Computed values

At the MACE-MPA-0 (machine-learned potential) level, monoclinic Cd$_{2}$LuSbO$_{6}$ (space group No. 12) shows an arithmetic mean of the Voigt and Reuss shear moduli of 65.13 GPa, a Hill Young's modulus E$_{H}$ of 170.2 GPa, a Poisson's ratio from the Hill-averaged bulk and shear moduli of 0.307, a polycrystalline longitudinal elastic wave velocity v$_{l}$ of 5.449 km s⁻¹, a transverse wave speed c$_{T}$ in a polycrystalline solid of 2.878 km s⁻¹ and a Debye temperature Θ$_{D}$ from the average sound velocity of 406.9 K.
According to MACE-MPA-0 (machine-learned potential), TiNiGe (space group P4/nmm) has an arithmetic mean of the Voigt and Reuss shear moduli of 52.33 GPa, a Hill Young's modulus E$_{H}$ of 140.2 GPa, a c$_{11}$ of 189.4 GPa, a c$_{12}$ of 107.0 GPa, a c$_{13}$ of 132.4 GPa and a c$_{33}$ of 188.8 GPa.